{"formula": "O vacancy with 2 added H atoms near the amorphous SiO₂/amorphous InGaZnO₄ interface", "case": "2.2 Å into the a-InGaZnO₄ from interface 2", "xc": "HISS", "remark": "one site in one model; a metastable level in HSE06; the glass itself may hold the carrier; the passivant doesn't stay bonded at the defect; includes a wider rearrangement of the stack; an unsure charge correction; the same calculation in HSE06 missed its lab check", "(+3/+2) charge transition level above the a-InGaZnO₄ VBM [eV]": 2.61}
{"formula": "gas-phase dissociative electron attachment e⁻ + CoCp(py) → CoCp⁻ + pyridine", "case": "py: pyridine", "xc": "r2SCAN-D4//ωB97X-D3(BJ)", "remark": "not checked against measurements; a structure keeps a stray imaginary mode", "thermochemical reaction threshold ΔE(0 K) [eV]": 0.82}
{"formula": "additional yttrium atom in the amorphous LaAlO₃ matrix", "case": "charge state +3, averaged over cells", "xc": "DD-PBE0 on r2SCAN geometries", "remark": "not checked against measurements; a learned potential made the glass", "migration barrier over 10 Å from the lowest-energy site [eV]": 3.56}
{"formula": "F diffusion along the Σ11 (113)[1-10] symmetric tilt grain boundary in bcc Mo", "xc": "RPBE", "remark": "the same calculation in r2SCAN missed its lab check", "activation energy for diffusion along [11̄0] (including any defect formation energy) [eV]": 0.32, "activation energy for diffusion along [332̄] (including any defect formation energy) [eV]": 2.33, "change in diffusion activation energy from bulk to boundary (direction of lowest activation energy) [eV]": -0.39, "activation energy in the easiest direction minus the bulk value, plus the segregation energy [eV]": -2.86}